First-principles data

- CuMgS$_{4}$Sn (Imma): DFT (PBEsol) mean density of states in a window of roughly ±0.4 eV centred on E$_{F}$ 0.630 states/eV per atom